Computed values

linear response in r2SCAN run on LiPdCuGe (F-43m) finished: λ_ep = 0.78
linear response in r2SCAN run on YSn2 (Cmcm) finished: λ_ep = 0.43
linear response in PBEsol run on Zr2Ge (I4/mcm) finished: λ_ep = 0.23
linear response in PBEsol run on Ba2SrCa (Fm-3m) finished: λ_ep = 0.30
linear response in PBEsol run on RuCuBe2 (Fm-3m) finished: λ_ep = 0.20
linear response in PBEsol run on TiVC2 (R-3m) finished: λ_ep = 0.49
linear response in PBEsol run on Li2In (Cmcm) finished: λ_ep = 0.39
linear response in PBEsol run on rocksalt scandium monoselenide finished: λ_ep = 0.96
linear response in r2SCAN run on Ti2InN MAX phase finished: λ_ep = 0.44
linear response in PBEsol run on La (R-3m) finished: λ_ep = 1.50; vs lab value: La (α, P63/mmc): electron–phonon coupling constant 0.76
linear response in PBEsol run on RaAg2 (Fd-3m) finished: λ_ep = 0.28
linear response in PBEsol run on LiTi2TcIn2 (P4/mmm) finished: λ_ep = 0.61
linear response in PBEsol run on ReBe2 (P63/mmc) finished: λ_ep = 0.44
linear response in PBEsol run on AuCu3-type YbSn3 finished: λ_ep = 0.20
linear response in PBEsol run on SrCuSi (P-6m2) finished: λ_ep = 0.39
linear response in PBEsol run on LaNi (Cmcm) finished: λ_ep = 0.60